Simulation summary

According to PBE+U, MgCoSnO4 (#62) has a ΔE_f of -2.02 eV per atom.
According to PBE, CoNi2Si6 (Immm) has a ΔE_f of -0.39 eV per atom.